Computed values

| Formula | Symmetry | System | Method | Electron affinity (EA) [eV] | measured |
|---|---|---|---|---|---|
| BiSb₃Se₂Te₄ | #8 | nanosheet, 1 layer thick | r²SCAN+D3(BJ) | 4.21 | - |
| gamma-GaSe | - | nanosheet, 3-layer-thick film | r²SCAN+D3(BJ) | 3.72 | GaSe (phase not stated): electron affinity 3.35 eV |
| α-Bi | - | (0001) slab, thickness t = 3.9 Å | WC | 3.92 | - |
| Al₂ScLaO₆ | #44 | (100) slab, thickness t = 8.0 Å | r²SCAN | 2.81 | - |